Simulation summary

| crystal | case | functional | remark | ΔE_form (ref. H2O(g) and H2(g)) [eV] |
|---|---|---|---|---|
| additional O adatom on Ru(0001) already carrying 7.5 O atoms/nm² | slab area 1.59 × 10⁻¹⁴ cm² per cell | RPBE//rev-vdW-DF2 | the same calculation in rev-vdW-DF2 missed its lab check on clean surfaces | 0.49 |